Q: What does r2SCAN+rVV10 give for amorphous Hf89Ba11 oxide (remark: a learned potential made the glass)?
A: The optical dielectric constant is 4.13 and the relative permittivity ε_r (static) is 18.8.

Q: What does r2SCAN+rVV10 give for amorphous Zr–Hf–Al–O (28 at.% Zr, 3.4 at.% Hf, 2.4 at.% Al and 66.3 at.% O) (remark: a learned potential made the glass)?
A: The optical dielectric constant is 4.51 and the relative permittivity ε_r (static) is 21.3.

Q: What does r2SCAN+rVV10 give for amorphous Si–P–Zr–O (21.6 at.% Si, 6.5 at.% P, 4.2 at.% Zr and 67.7 at.% O) (remark: a learned potential made the glass)?
A: The optical dielectric constant is 2.42 and the relative permittivity ε_r (static) is 5.03.

Q: What does r2SCAN+rVV10 give for amorphous SiSe (atomic ratio Si:Se = 17:83) (remark: a learned potential made the glass)?
A: The optical dielectric constant is 5.74 and the relative permittivity ε_r (static) is 7.03.

Task: estimate the r2SCAN+rVV10 result for amorphous Al47Hf35Si18 oxide (remark: a learned potential made the glass).
Answer: optical dielectric constant 3.23 and relative permittivity ε_r (static) 11.8

Q: What does r2SCAN+rVV10 give for amorphous Si–Ca–Al–O–N (25 at.% Si, 16 at.% Ca, 2.2 at.% Al, 31.8 at.% O and 25 at.% N) (remark: a learned potential made the glass)?
A: The optical dielectric constant is 3.26 and the relative permittivity ε_r (static) is 10.4.

Q: What does r2SCAN+rVV10 give for amorphous Ti–La–O (26.4 at.% Ti, 8.3 at.% La and 65.3 at.% O) (remark: a learned potential made the glass)?
A: The optical dielectric constant is 5.00 and the relative permittivity ε_r (static) is 27.5.

Task: estimate the r2SCAN+rVV10 result for amorphous Si–Mg–O–N (30 at.% Si, 7.5 at.% Mg, 52.5 at.% O and 10 at.% N) (remark: a learned potential made the glass).
Answer: optical dielectric constant 2.58 and relative permittivity ε_r (static) 5.62

Q: What does r2SCAN+rVV10 give for amorphous SbS (atomic ratio Sb:S = 57:43) (remark: a learned potential made the glass)?
A: The optical dielectric constant is 13.1 and the relative permittivity ε_r (static) is 29.1.

Q: What does r2SCAN+rVV10 give for amorphous Ta–Ge–Ti–O (22 at.% Ta, 5 at.% Ge, 2.7 at.% Ti and 70.3 at.% O) (remark: a learned potential made the glass)?
A: The optical dielectric constant is 4.15 and the relative permittivity ε_r (static) is 18.3.

Q: What does r2SCAN+rVV10 give for amorphous Si–P–O (22.9 at.% Si, 8.9 at.% P and 68.2 at.% O) (remark: a learned potential made the glass)?
A: The optical dielectric constant is 2.23 and the relative permittivity ε_r (static) is 4.26.

Q: What does r2SCAN+rVV10 give for amorphous Ta–Ti–Hf–O (16.5 at.% Ta, 11 at.% Ti, 3.1 at.% Hf and 69.4 at.% O) (remark: a learned potential made the glass)?
A: The optical dielectric constant is 4.71 and the relative permittivity ε_r (static) is 23.2.